Simulation summary

Q: What does r2SCAN + SOC give for negative charge carriers (e⁻) in rhombohedral mercury titanium oxide (HgTiO3) (R-3c)?
A: The maximum PF/τ at room temperature with a Seebeck coefficient of at least 100 μV/K in magnitude is 3.2 ×10¹⁰ W/(m K² s) and the maximum PF/τ at 600 K with a Seebeck coefficient of at least 100 μV/K in magnitude is 8.3 ×10¹⁰ W/(m K² s).

Q: What does r2SCAN + SOC give for negative charge carriers (e⁻) in rhombohedral gold indium oxide (AuInO2) (R-3m) (remark: The undoped crystal's own electrons and holes change the coefficient by 10 μV/K or more up to 10¹⁸ per cm³ at 300 K, up to 10¹⁹ at 600 K and up to 10²⁰ at 900 K, and the second set's often at heavier doping and lower temperature too. Those values, of which some even have their sign reversed, hang on the gap, and on giving electrons and holes the same relaxation time. r2SCAN usually makes a gap too narrow. HSE06 gives these bands a gap of 0.95 eV)?
A: The maximum PF/τ at 900 K with a Seebeck coefficient of at least 100 μV/K in magnitude is 12 ×10¹⁰ W/(m K² s).

Task: estimate the r2SCAN + SOC result for negative charge carriers (e⁻) in tetragonal Al3AgAs2Te2 (P-4m2) (remark: The undoped crystal's own electrons and holes change the coefficient by 10 μV/K or more up to 10¹⁸ per cm³ at 900 K, and the second set's often at heavier doping and lower temperature too. Those values hang on the gap, and on giving electrons and holes the same relaxation time. r2SCAN usually makes a gap too narrow. HSE06 gives these bands a gap of 1.46 eV).
Answer: maximum PF/τ at room temperature with a Seebeck coefficient of at least 100 μV/K in magnitude 4.4 ×10¹⁰ W/(m K² s) and maximum PF/τ at 600 K with a Seebeck coefficient of at least 100 μV/K in magnitude 14 ×10¹⁰ W/(m K² s)

Q: What does r2SCAN + SOC give for valence-band holes in rhombohedral potassium praseodymium telluride (KPrTe2) (R-3m)?
A: The (S²σ/τ)_max at room temperature is 3.2 ×10¹⁰ W/(m K² s), the (S²σ/τ)_max at T = 600 K is 10 ×10¹⁰ W/(m K² s) and the (S²σ/τ)_max at T = 900 K is 19 ×10¹⁰ W/(m K² s).

Q: What does r2SCAN + SOC give for electrons in SrPd3O4 (Pm-3n) (remark: The undoped crystal's own electrons and holes change the coefficient by 10 μV/K or more up to 10²⁰ per cm³ at 300 K, up to 10²¹ at 600 K and up to 10²¹ at 900 K, and the second set's often at heavier doping and lower temperature too. Those values, of which some even have their sign reversed, hang on the overlap, and on giving electrons and holes the same relaxation time. r2SCAN can close a real gap)?
A: The (S²σ/τ)_max at room temperature is 11 ×10¹⁰ W/(m K² s), the (S²σ/τ)_max at T = 600 K is 11 ×10¹⁰ W/(m K² s) and the (S²σ/τ)_max at T = 900 K is 6.3 ×10¹⁰ W/(m K² s).

Task: estimate the r2SCAN + SOC result for negative charge carriers (e⁻) in alpha-AlNaH4.
Answer: maximum PF/τ at room temperature with a Seebeck coefficient of at least 100 μV/K in magnitude 11 ×10¹⁰ W/(m K² s)

Task: estimate the r2SCAN + SOC result for negative charge carriers (e⁻) in rhombohedral NH4Be2BO3F2 (R3).
Answer: (S²σ/τ)_max at room temperature 3.2 ×10¹⁰ W/(m K² s), (S²σ/τ)_max at T = 600 K 8.9 ×10¹⁰ W/(m K² s) and (S²σ/τ)_max at T = 900 K 16 ×10¹⁰ W/(m K² s)

Q: What does HSE06 + SOC give for negative charge carriers (e⁻) in tetragonal Hg4Te2SeS (I-42m)?
A: The (S²σ/τ)_max at room temperature is 0.93 ×10¹⁰ W/(m K² s), the (S²σ/τ)_max at T = 600 K is 2.4 ×10¹⁰ W/(m K² s) and the (S²σ/τ)_max at T = 900 K is 4.5 ×10¹⁰ W/(m K² s).